AM05 gives neutral Arᵢ in FrRb₂Ag₃Sb₂ (R3̄m, rhombohedral) (32-atom host supercell, chemical potentials taken from the elemental phases) (remark: doubtful: it includes the strain energy of another functional's geometry) a formation energy of 1.88 eV.
LAK gives Sr2AlSbO6 (Fm-3m) a calculated widest gap near the Fermi level of 3.351 eV and a calculated gap between filled and empty levels of 3.351 eV.
HISS predicts that a (001) film of BaCaSn (about 10 Å thick, with Mg for the outermost Ba) has an ionization potential of 3.39 eV.
evGW0@r2SCAN predicts that Pb2CdS3 (Immm) has a calculated widest gap near the Fermi level of 1.313 eV and a calculated gap between filled and empty levels of 1.313 eV.
HSE06 predicts that Ag_In in rock-salt InP (with 3.7% silver) (remark: doubtful) has a density of states within about 0.4 eV of the Fermi level of 0.330 states/eV per atom.
HSE06 predicts that neutral V_Ga in Ga₂BiSbO₈ (Cmmm, orthorhombic) (simulation box of 48 atoms) has a calculated gap between filled and empty levels of 0.991 eV, a net spin moment of the cell of 3 μB and a largest spin moment on one atom of 0.824 μB.
SOGGA predicts that the (100) surface of Sr2CuGe2O7 (P-421m) (12.4 Å film) (remark: doubtful: the run may have ended in a false, metastable or unconverged electronic or spin state) has a magnetic moment of 0.05 μB/atom.
HSE06 gives KMgSbBr₆ (P312, trigonal) a volume of 35.7 Å³/atom.
HSE06 gives Al4Te5S (Cm) a density of 3.923 g/cm³, a mean distance to the nearest neighbour of 2.487 Å, a lattice constant a of 13.24 Å, a lattice constant b of 7.596 Å, a lattice constant c of 7.575 Å and a β of the conventional cell of 120.1 °.
GGA-PBEsol predicts that BaAgZn₂ (R3̄m, rhombohedral) has an elastic Debye temperature of 174.2 K.
r²SCAN gives Co₂Ni₃(001) surface (I4/mmm, tetragonal) (17.5 Å slab) a surface energy of 2.53 J/m2.
HSE06 predicts that the (110) surface of CdCN2 (I-42d) (3.4 Å film) has an electron affinity of 2.42 eV.
HSE06 gives neutral Znᵢ in CdZn₂Se₃ (I4̄m2, tetragonal) (simulation box of 30 atoms) a calculated widest gap near the Fermi level of 1.098 eV and a calculated gap between filled and empty levels of 1.098 eV.
HSE06 gives W_Ti (site 3 of 3) in Ti₅Pd (Cmmm, orthorhombic) (with 2.22% tungsten) a density of states within about 0.4 eV of the Fermi level of 0.783 states/eV per atom.
GGA-PBEsol predicts that Y₅Sn₃ (I4/mcm, tetragonal) has a density of states within about 0.4 eV of the Fermi level of 1.058 states/eV per atom.
HSE06 predicts that the (10-10) surface of ScRu3Sn2 (P-3m1) (11.7 Å film) (remark: doubtful: it includes the strain energy of another functional's geometry) has a surface energy of 2.28 J/m2.
optPBE-vdW predicts that a 2D form of TiSn₂TaS₈ (P2/m, monoclinic) (3 layers thick) (remark: doubtful: the cells may differ in a second way, such as a distortion that only some of them made, so their differences needn't come from the stated change) has a work function of 6.03 eV.
LDA predicts that La₂H₅(110) surface (I4₁/amd, tetragonal) (5.8 Å slab) has a work function of 2.46 eV.
r²SCAN predicts that Pb_Sn in TiSnTaSe₆ (P3m1, trigonal) (on 1 of 4 sublattice sites) (remark: doubtful: it includes the strain energy of another functional's geometry) has a substitution energy of 1.17 eV.
rev-vdW-DF2 predicts that neutral V_Se (site 6 of 6) in Sn₃GeS₂Se₆ (P3m1, trigonal) (simulation box of 36 atoms) has a calculated widest gap near the Fermi level of 0.337 eV and a calculated gap between filled and empty levels of 0.337 eV.
HSE06 gives Li_W in WP₂ (Cmc2₁, orthorhombic) (with 12.5% lithium) a density of states within about 0.4 eV of the Fermi level of 0.165 states/eV per atom.
WC gives EuOF(0001) surface (R3̄m, rhombohedral) (12.8 Å slab) a density of states within about 0.2 eV of the Fermi level of 1.785 states/eV per atom, a spin polarisation near the Fermi level of 100 % and a largest spin moment on one atom of 6.137 μB.
PBEsol+SOC gives In substituting for Pb in alpha-PbO2 (Pbcn) (1 in 8) a net spin moment of the cell of 1.058 μB, a largest spin moment on one atom of 0.361 μB and a largest orbital moment on one atom, in size of 0.003 μB.
GGA-PBEsol gives a (001) slab of Ni₄S (around 10 angstroms thick, outermost nickel swapped out for palladium) a density of states within about 0.2 eV of the Fermi level of 0.805 states/eV per atom.